With r2SCAN, for the best-conducting or the mean polarisation, we obtain for Y3CSb (Pm-3m, no. 221) (remark: above a zero of ε1 at 0.97 eV that is too damped to count) an energy of the lowest plasmon for the best-conducting or the mean polarisation of 15.16 eV.

Calculations on RbPtTl4Se2 (P4/mmm, no. 123) with r2SCAN+rVV10 yield a net moment of 0.0 μB per atom.

Experiment gives CdGeP2 (I-42d) a formation enthalpy of -97.2 kJ/mol. Calculations on chalcopyrite CdGeP2 with r2SCAN yield an energy of formation of -0.2 eV per atom.

Calculations on ordered ZnSn0.5Si0.5Sb2 (I-4, no. 82) with r2SCAN yield a calculated least direct gap of 0.57 eV.

Calculations on Li3AgBr4 (Pm-3m, no. 221) with r2SCAN+rVV10 yield a hole mass in the heaviest direction of 0.58 mₑ, a holes' distance to the next band at their edge of 0.00 eV, an electrons' least distance to the next band, among the states near their edge of 2.06 eV, a holes' least distance to the next band, among the states near their edge of 0.00 eV, a greatest mass of either carrier in any direction of 0.58 mₑ and a greater of the two carriers' density-of-states masses of 3.28 mₑ.

With r2SCAN+rVV10, we obtain for K4ZnBi2 (R-3m, no. 166) a density of 3.47 g/cm³, an energy above competing phases of 12 meV/atom and a cohesive energy of 1.95 eV/atom.

With r2SCAN, we obtain for CaAl3B (I4mm) a calculated band gap of 0.0 eV.

Calculations on NaSrN (P4/nmm, no. 129) with HSE06 yield a calculated band gap of 1.6 eV.

With r2SCAN, we obtain for ordered Hg0.5Zn0.5Se2C2N2 (I-4, no. 82) an electronic permittivity by r2SCAN of 3.62.

With r2SCAN, we obtain for ThCo2Ir3 (P6/mmm, no. 191) a volume of 16 Å³ per atom.

Calculations on GaSeBr (P3m1) with HSE06+D3 yield a volume of 27 Å³ per atom.

With r2SCAN, we obtain for SrPt5 (P6/mmm, no. 191) a highest vibration at Γ, without the longitudinal shift of 207 cm⁻¹, a lowest optical vibration of 64 cm⁻¹ and a frequency of Sr in step with its own copies of 117 cm⁻¹.

Measurements on BaZnSb2 (SrZnBi2 type, I4/mmm) find a density of 6.12 g/cm³ (single crystal, X-ray density, X-ray diffraction). Calculations on BaZnSb2 (P4/nmm, no. 129) with r2SCAN+rVV10 yield a density of 6.23 g/cm³, an energy above competing phases of 6 meV/atom, a cohesive energy of 3.13 eV/atom and a states at Fermi level of 0.10 per eV per atom.

With r2SCAN, from the optical spectrum, we obtain for SrIn8 (I4/mmm, no. 139) a plasma energy of the free electrons of 5.46 eV.

Calculations on Ta2BS2 (P-3m1, no. 164) with r2SCAN yield a density of 8.47 g/cm³, an energy above competing phases of 45 meV/atom, a cohesive energy of 6.66 eV/atom and a states at Fermi level of 0.26 per eV per atom.

Calculations on LiMoZn6 (Fm-3m) with r2SCAN yield a density of 7.32 g/cm³, an energy above competing phases of -41 meV/atom, a cohesive energy of 2.17 eV/atom and a states at Fermi level of 0.15 per eV per atom.

With r2SCAN+rVV10, we obtain for CsSn2Cl5 (Ima2, no. 46) a change of the mean refractive index with pressure of 98.45 10⁻³ per GPa, a largest stress-optic coefficient of 63.3 per TPa, a largest acousto-optic figure of merit for longitudinal sound of 329.6 10⁻¹⁵ s³/kg and a largest Brillouin figure n⁷p²/ρv of 1685 10⁻⁹ m² s/kg.

With the learned potential PET-OMATPES, at its own relaxed structure and not DFT's, we obtain for KNi3InS2 (R-3m) a volume in a learned potential, at its own relaxed structure of 20.65 Å³ per atom, a formation energy in a learned potential, at its own relaxed structures of -0.584 eV per atom and an energy above rivals in a learned potential, at its own relaxed structures of 89 meV per atom.

With PBEsol, we obtain for La2RuAl (Fm-3m, no. 225) a volume of 24 Å³ per atom.

With PBEsol, we obtain for LiGe2N3 (Cmc21, no. 36) a volume of 11 Å³ per atom.

Calculations on CsTlF4 (P4/mmm, no. 123) with HSE06 yield a calculated band gap of 3.9 eV.

Calculations on RhAl5 (I4/mcm, no. 140) with r2SCAN yield a plasma energy in r2SCAN of 3.04 eV, a resistivity at 300 K of a square wire 8 nm wide in r2SCAN of 77.1 μΩ cm, a phonon-limited resistivity at 77 K by Ziman's formula of 5.13 μΩ cm, a rise of the phonon-limited resistivity with temperature at 300 K in r2SCAN of 0.39 % per K, a Drude lifetime of the electrons at 300 K in r2SCAN of 11.6 fs and a ratio of the highest to the lowest resistivity by direction in r2SCAN of 1.21.

With HSE06, we obtain for NaBePO4 (P21/c, no. 14) a calculated band gap of 7.4 eV.

Calculations on YRuSi3 (I4mm) with r2SCAN yield a volume of 17 Å³ per atom.

With r2SCAN, we obtain for KNa3S4 (P-3m1) a calculated least direct gap of 1.53 eV.

With r2SCAN, we obtain for Sr3Ta2O8 (Pm, no. 6) (remark: without LO-TO splitting) a top optical phonon of 797 cm⁻¹.

Calculations on RbNbS3 (Cmc21) with HSE06 yield a calculated band gap of 0.9 eV.

Calculations on CuZnGa (F-43m) with r2SCAN yield a net moment of 0.0 μB per atom.

With derived from r2SCAN and from harmonic phonons (PBEsol), we obtain for rock-salt NaF (Fm-3m, no. 225) a harmonic heat capacity per volume at 298 K by PBEsol of 3.10 MJ/(m³·K).

Calculations on Sr2Sb (I4/mmm) with r2SCAN+rVV10 yield a net moment of 0.0 μB per atom.

Calculations on Cu2ZrS4 (P-3m1) with PBEsol with the coupling to phonons yield a Sommerfeld coefficient γ of 7.49 mJ/(mol K²).

Calculations on La2PtGeI2 (P3m1, no. 156) (temperature: 300) with Boltzmann equation in PET-MAD, on a structure that the potential relaxed and DFT didn't yield a share of the lattice thermal conductivity that is tunnelling between modes at 300 K by the Boltzmann equation in a learned potential of 2 %, a share of the heat-carrying phonons' scattering that is by four-phonon collisions at 300 K by the Boltzmann equation in a learned potential of 7 % and a free path beyond which half of the heat is carried at 300 K by the Boltzmann equation in a learned potential of 37.0 nm.